First-principles data

Q: What does HSE06 give for La replacing Ba in BaMgAu$_2$Al$_2$ (No. 164) (substituted fraction x = 1/9) (remark: doubtful)?
A: The substitution energy E$_{sub}$ is -0.3 eV.

Task: estimate the SOGGA result for a neutral Fe monovacancy (site 2 of 2) in YFe$_6$Ga$_6$ (No. 71) (26 atoms/cell).
Answer: N(E) within ~0.4 eV of E$_F$ 0.651 states/eV per atom, degree of spin polarisation around E$_F$ -21.33 %, M$_{tot}$ per cell 18.85 μ_B and largest on-site spin moment 1.907 μ_B

Task: estimate the PET-OMat-S (machine-learned potential) result for Cd substituting for Ag in AgSe2O5 (P-1) (1 in 4) (remark: doubtful: it includes the strain energy of another functional's geometry).
Answer: substitution energy E$_{sub}$ -2.1 eV

Task: estimate the WC result for the (100) surface of Au3Sn4 (C2/m) (11.3 Å film) (remark: doubtful: it includes the strain energy of another functional's geometry).
Answer: surface energy per unit area 0.9 J m-2

Q: What does SG4 give for the (10-10) surface of Ni3Au2CuSn6 (P-3m1) (10.6 Å film)?
A: The work function Φ is 4.3 eV.

Task: estimate the r2SCAN result for the (001) surface plane of silver antimony sulfide (No. 13) (film 10.8 angstroms in thickness).
Answer: ionization energy 5.6 eV

Task: estimate the PBEsol result for the (11$\bar{2}$0) surface plane of Ga$_2$Al$_2$N$_3$P (No. 160) (film 4.9 angstroms in thickness).
Answer: surface energy per unit area 1.3 J m-2

Q: What does PBEsol give for Cr$_2$Pd$_2$C (No. 166) (remark: without LO-TO splitting)?
A: The highest phonon wavenumber at q = 0 (without LO–TO splitting) is 728 1/cm.

Q: What does PBEsol give for tin carbide (No. 12)?
A: The N(E) within ~0.4 eV of E$_F$ is 0.276 states/eV per atom.

Task: estimate the HSE06 result for Ni substituting for Au in LaAu2Ge2 (I4/mmm) (1 in 10).
Answer: substitution energy E$_{sub}$ -0.2 eV

Task: estimate the SevenNet-l3i5 (machine-learned potential) result for a neutral Pd-on-S antisite defect in palladium phosphide sulfide (No. 198) (pure-element reservoirs, 24-atom supercell).
Answer: E$_f$ 1.2 eV

Q: What does HSE06 give for Cs$_3$Bi$_3$S$_3$Te$_2$Se (No. 8)?
A: The average electron effective mass is 0.21 m_0.

Q: What does PBEsol give for the (100) surface plane of RhCo$_8$ (No. 139) (film 7.5 angstroms in thickness)?
A: The work function Φ is 4.5 eV.

Q: What does HSE06 give for the (010) surface plane of Mg$_8$Ag$_2$In (No. 44) (film 21.3 angstroms in thickness) (remark: doubtful: it includes the strain energy of another functional's geometry)?
A: The surface energy per unit area is 0.7 J m-2.

Task: estimate the PBEsol result for Zn replacing Ga (site 1 of 3) in Sr$_2$Pd$_3$AuGa$_4$ (No. 115) (substituted fraction x = 1/16).
Answer: N(E) within ~0.4 eV of E$_F$ 0.501 states/eV per atom

Q: What does r2SCAN+SOC give for the (010) surface plane of K$_2$PdS$_2$ (No. 36) (film 5.7 angstroms in thickness) (remark: doubtful: it includes the strain energy of another functional's geometry)?
A: The surface energy per unit area is 0.4 J m-2.

Q: What does r2SCAN give for Ge replacing Al in ordered ScCu$_2$Ga$_{1.5}$Al$_{0.5}$ (No. 115) (substituted fraction x = 1/4)?
A: The substitution energy E$_{sub}$ is 0.2 eV.

Task: estimate the PBEsol result for the (11$\bar{2}$0) surface plane of Sc$_4$ZnC$_2$Bi (No. 187) (film 8.4 angstroms in thickness).
Answer: work function Φ 2.9 eV

Q: What does SevenNet-0 (machine-learned potential) give for ordered CdAl$_{0.25}$Ga$_{0.75}$BiTe (No. 160)?
A: The bulk modulus K is 33 GPa.

Task: estimate the PBEsol result for the (100) surface of Nb5Au (Cmmm) (9.2 Å film).
Answer: surface energy per unit area 2.3 J m-2

Q: What does r2SCAN give for Li4IrO5 (I4/m)?
A: The volume is 9 Å3/atom.

Q: What does LAK give for MgTi$_2$C (No. 194)?
A: The N(E) within ~0.4 eV of E$_F$ is 0.641 states/eV per atom.

Task: estimate the PBEsol result for the (110) surface plane of CaIn$_2$SnBi$_2$ (No. 26) (film 8.6 angstroms in thickness) (remark: doubtful).
Answer: N(E) within ~0.2 eV of E$_F$ 0.194 states/eV per atom

Q: What does HSE06 give for Au$_2$AsPO$_8$ (No. 81)?
A: The θ$_D$^el is 352.0 K.